{"compound": "TlIn5GaO9F3", "space_group": "P1", "method": "HSE06 hybrid DFT", "computed bandgap [eV]": 2.40}